Simulation summary

HfCoSi(110) surface [F-43m, no. 216], slab thickness = 10.2 Å by r2SCAN+rVV10 → net spin moment 0.04 μ_B/atom
diamond cubic Si(110) surface, 13.6 Å film with H-terminated surfaces by rev-vdW-DF2 → conduction band minimum below the vacuum level 3.67 eV